With HSE06 hybrid DFT, we obtain for Cu replacing Zr (Cu<sub>Zr</sub>) in zircon (ZrSiO<sub>4</sub>) a nearest-neighbor Cu-O distance (charge state -3) of 2.21 Å and a distance of the Cu atom from the lattice site, charge -3 of 0.01 Å.